Simulation summary

zirconium molybdenum niobium nitride (ZrMoNbN$_{3}$) in P3m1, no. 156 by r2SCAN => lowest optical-branch frequency at the BZ center (negative for an imaginary mode) 111.8 cm-1